Computed values

compound  symmetry  system  functional  computed minimum direct band gap [eV]
MoSTe  R3m  -0.8% biaxial strain in the (0001) plane  LDA  1.222
Ca2AlTaO6  I4/m  -3% uniaxial strain along [100]  revPBE  4.045